Simulation summary

the reaction AlCl2* → AlCl* + Cl* on Ni(111) by rev-vdW-DF2 => r(Al···Cl) of the scissile bond in the transition structure 2.40 Å, imaginary frequency of the transition state (magnitude, rigid slab) 39 cm-1, net Bader charge of the adsorbate at the transition state 0.50 e, ZPE difference between transition state and initial state -0.01 eV
elementary step AlCl2F* → AlClF* + Cl* at the Al/Ir-terminated (110) surface of IrAl by rev-vdW-DF2 => r(Al···Cl) of the scissile bond in the transition structure 3.00 Å, imaginary frequency of the transition state (magnitude, rigid slab) 20 cm-1, net Bader charge of the adsorbate at the transition state -0.20 e, ZPE difference between transition state and initial state -0.01 eV
Al–Cl bond cleavage (Al(N(CH3)2)3Cl* → Al(N(CH3)2)3* + Cl*) on the Al/Sc termination of Al3Sc(111) by rev-vdW-DF2 => r(Al···Cl) of the scissile bond in the transition structure 2.56 Å, imaginary frequency of the transition state (magnitude, rigid slab) 79 cm-1, net Bader charge of the adsorbate at the transition state -1.03 e, ZPE difference between transition state and initial state -0.07 eV
AlHCl* dissociation to AlH* + Cl* at the (111) surface of iridium by rev-vdW-DF2 (remark: the barrier may be far too high, as the path may not begin at the reactant's lowest pose) => r(Al···Cl) of the scissile bond in the transition structure 3.71 Å, imaginary frequency of the transition state (magnitude, rigid slab) 49 cm-1, net Bader charge of the adsorbate at the transition state 0.96 e, ZPE difference between transition state and initial state -0.04 eV
Al(CH3)2Cl* dissociation to Al(CH3)2* + Cl* at the (211) surface of rhodium by rev-vdW-DF2 (remark: it probably has a faster way to split) => r(Al···Cl) of the scissile bond in the transition structure 2.54 Å, imaginary frequency of the transition state (magnitude, rigid slab) 69 cm-1, net Bader charge of the adsorbate at the transition state 0.52 e, ZPE difference between transition state and initial state 0.00 eV
the reaction AlH2Cl* → AlH2* + Cl* on Al-terminated Al3Ti(110) by rev-vdW-DF2 => r(Al···Cl) of the scissile bond in the transition structure 3.03 Å, imaginary frequency of the transition state (magnitude, rigid slab) 75 cm-1, net Bader charge of the adsorbate at the transition state -1.32 e, ZPE difference between transition state and initial state -0.04 eV
cleavage of chlorine from surface-bound Al(CH3)3Cl, with Al(CH3)3 and Cl both staying adsorbed, on RuAl(100) terminated by aluminum by rev-vdW-DF2 => r(Al···Cl) of the scissile bond in the transition structure 3.37 Å, imaginary frequency of the transition state (magnitude, rigid slab) 26 cm-1, net Bader charge of the adsorbate at the transition state -1.13 e, ZPE difference between transition state and initial state 0.00 eV
cleavage of chlorine from surface-bound AlH(CH3)Cl, with AlH(CH3) and Cl both staying adsorbed, on Al3Ta(110) terminated by aluminum by rev-vdW-DF2 => r(Al···Cl) of the scissile bond in the transition structure 3.29 Å, imaginary frequency of the transition state (magnitude, rigid slab) 49 cm-1, net Bader charge of the adsorbate at the transition state -1.09 e, ZPE difference between transition state and initial state -0.01 eV
AlH2Cl* → AlH2* + Cl* on the Al-terminated θ-CuAl2(001) surface by rev-vdW-DF2 => r(Al···Cl) of the scissile bond in the transition structure 3.02 Å, imaginary frequency of the transition state (magnitude, rigid slab) 14 cm-1, net Bader charge of the adsorbate at the transition state -1.08 e, ZPE difference between transition state and initial state -0.04 eV
elementary step AlCl2F* → AlClF* + Cl* at the Al/Ni-terminated (110) surface of NiAl by rev-vdW-DF2 => r(Al···Cl) of the scissile bond in the transition structure 3.28 Å, imaginary frequency of the transition state (magnitude, rigid slab) 43 cm-1, net Bader charge of the adsorbate at the transition state -0.56 e, ZPE difference between transition state and initial state -0.02 eV
the reaction AlCl* + H* → Al* + HCl* on Mo(110) by rev-vdW-DF2 (remark: a lower path, on which other bonds change too, may exist; a much lower path may exist) => r(Al···Cl) of the scissile bond in the transition structure 2.26 Å, transition-state Cl–H distance for the bond being formed 2.03 Å, imaginary frequency of the transition state (magnitude, rigid slab) 517 cm-1, net Bader charge of the adsorbate at the transition state 0.21 e, ZPE difference between transition state and initial state -0.16 eV
the reaction AlH2Cl* → AlH2* + Cl* on Ru(0001) by rev-vdW-DF2 (remark: the saddle is mainly another motion than the bond's breaking) => r(Al···Cl) of the scissile bond in the transition structure 2.36 Å, imaginary frequency of the transition state (magnitude, rigid slab) 30 cm-1, net Bader charge of the adsorbate at the transition state 0.28 e, ZPE difference between transition state and initial state -0.01 eV